Ta2NbAl9 (I4/mmm, #139), neutral Nb vacancy, 48-atom cell, from the pure elements by DFT (r2SCAN) -> formation energy 2.89 eV
V6RuPd (Pm-3, #200), neutral Ru vacancy, 32-atom cell, from the pure elements by r²SCAN+D3(BJ) -> formation energy 4.86 eV
La3PSe2 (P-3m1, #164), neutral Se vacancy, 24-atom cell, from the pure elements by revTPSS (remark: doubtful: it includes the strain energy of another functional's geometry) -> formation energy 4.76 eV
Ta3B2As (P63/mmc, #194), neutral antisite As on the B sublattice, 36-atom cell, from the pure elements by MACE-MPA-0 (machine-learned potential) -> formation energy 1.86 eV